DFT-PBEsol run on Pt [Fm-3m], free-standing 1.13 nm thick (111) film, 5 atomic layers, with 7.5 N atoms/nm² adsorbed in an ordered layer on the top face (remark: the adsorbed layer is unstable against desorbing as molecules) finished: relaxed interlayer spacing (layers 1 and 2 from the top) = 2.339 Å, relaxed interlayer spacing (layers 2 and 3 from the top) = 2.274 Å, relaxed interlayer spacing (layers 3 and 4 from the top) = 2.256 Å
DFT (r2SCAN) run on PtAl2 [Fm-3m, cubic], free-standing (100) nanofilm (thickness 3.15 nm), 21 atomic layers, both faces Al-terminated finished: relaxed interlayer spacing (layers 1 and 2 from the top) = 1.307 Å, relaxed interlayer spacing (layers 2 and 3 from the top) = 1.563 Å, relaxed interlayer spacing (layers 3 and 4 from the top) = 1.478 Å
DFT (r2SCAN) run on ScAl [Pm-3m, cubic], free-standing (110) nanofilm (thickness 4.06 nm), 17 atomic layers finished: relaxed interlayer spacing (layers 1 and 2 from the top) = 2.391 Å, relaxed interlayer spacing (layers 2 and 3 from the top) = 2.440 Å, relaxed interlayer spacing (layers 3 and 4 from the top) = 2.366 Å
DFT (r2SCAN) run on OsAl [Pm-3m, cubic], free-standing (111) nanofilm (thickness 3.03 nm), 35 atomic layers, both faces Al-terminated finished: relaxed interlayer spacing (layers 1 and 2 from the top) = 0.776 Å, relaxed interlayer spacing (layers 2 and 3 from the top) = 0.833 Å, relaxed interlayer spacing (layers 3 and 4 from the top) = 0.934 Å